Calculated properties

When the reaction Cl* + MoF6 → F* + MoF5Cl on β-Si3N4(0001) with 6.0 Cl and 6.0 NH per nm² (1.50 nm² cell) is calculated with optB88-vdW//r2SCAN+rVV10 (remark: r2SCAN+rVV10 missed its lab check on barriers), the activation energy E_a referenced to the adsorbed state is 1.73 eV and the transition-state energy relative to the separated reactants is 1.43 eV.

When the reaction Ru(dmbd)(CO)3 → Ru(dmbd)(CO)2* + CO (Ru(dmbd)(CO)3 = tricarbonyl(2,3-dimethylbutadiene)ruthenium) on (-111) facet of monoclinic HfO2 bearing 2.3 terminal and 6.9 bridging chlorine atoms per square nanometer (1.31 nm² cell) is calculated with optB88-vdW//r2SCAN+rVV10 (remark: r2SCAN+rVV10 missed its lab check on barriers; includes the strain of a crowded layer), the activation energy E_a referenced to the adsorbed state is 1.62 eV and the transition-state energy relative to the separated reactants is 0.87 eV.

When the reaction Ru(EtCp)(NC4H4) → C11H12NRu* + H* (by C-H scission, on the surface's metal atoms; Ru(EtCp)(NC4H4) = (ethylcyclopentadienyl)(pyrrolyl)ruthenium) at a full inhibitor layer of acetic acid (bound by AcOH → C2H3O2* + ½ H2; 5.6 per nm²), less one molecule per cell, on clean TiN(100) surface (1.78 nm² cell) is calculated with r2SCAN+rVV10 (remark: not checked against measurements; from a constrained structure, not a true saddle; its electronic state is in doubt), the activation energy E_a referenced to the adsorbed state is 1.69 eV.

We ran r2SCAN+rVV10 on the reaction C7H18NSi* + H2 → SiMe3(NEt2) + H* at a full inhibitor layer of (diethylamino)trimethylsilane (bound by SiMe3(NEt2) → SiC7H18N* + ½ H2; 1.9 per nm²) on Ru (0001), bare (1.57 nm² cell) (remark: this method missed its lab check on layers' densities and losses; includes a rearrangement of the surface; the adsorbed molecule has a nearly broken bond; the saddle covers only part of the step) and found that its activation energy E_a referenced to the adsorbed state is 0.07 eV.

When the reaction MoF4(μ-O)* + H2 → MoHF3(μ-O)* + HF on Si(100)-(2×1), with one H on each dimer atom, carrying the product of MoOF4 → MoOF4* (with new covalent bonds, with further changes of bonds) (1.18 nm² cell) is calculated with HSE06-D3(BJ)//r2SCAN+rVV10 (remark: not checked against measurements; a higher saddle may lie on the way; other bonds change too; the precursor's own reaction is doubtful; the saddle may be that of another motion), the activation energy E_a referenced to the adsorbed state is 0.94 eV, the transition-state energy relative to the separated reactants is 0.88 eV and the largest step barrier relative to a minimum on the path is 1.37 eV.

When the reaction C4H11O2Si* + H2O → C4H12O3Si + H* at a full inhibitor layer of butyltrihydroxysilane (bound by Si(nBu)(OH)3 + H* → SiC4H11O2* + H2O; 2.8 per nm²) on amorphous SiO2 with 4.1 OH/nm² (1.45 nm² cell) is calculated with HSE06-D3(BJ)//r2SCAN+rVV10 (remark: r2SCAN+rVV10 missed its lab check on layers' densities and losses; one patch of a glass that a learned potential made; the slab has a lower form), the activation energy E_a referenced to the adsorbed state is 1.71 eV, the transition-state energy relative to the separated reactants is 0.96 eV, the energy change of reaction from isolated reactants to adsorbed products is -0.06 eV, the reaction energy including product desorption, relative to the separated reactants is 1.23 eV and the energy cost of desorbing the volatile by-product is 1.29 eV.

We ran optB88-vdW//r2SCAN+rVV10 on the reaction SiMe2(NMe2)2 → SiMe2(NMe2)* + NMe2* (with one of the surface's OH pulled off it and onto the Si in the product's settled form, so that the unit has no bond to the surface; SiMe2(NMe2)2 = bis(dimethylamino)dimethylsilane) on amorphous Al2O3 with 7.2 OH/nm² (1.11 nm² cell) (remark: r2SCAN+rVV10 missed its lab check on barriers; one patch of a glass that a learned potential made; other bonds change too; the saddle covers only part of the step; the slab has a lower form) and found that its activation energy E_a referenced to the adsorbed state is 1.80 eV and its transition-state energy relative to the separated reactants is 0.23 eV.